DFT results

HSE06 predicts that KZrAsO$_{5}$ [C2/c, monoclinic] has an enthalpy of formation of -2.35 eV per atom.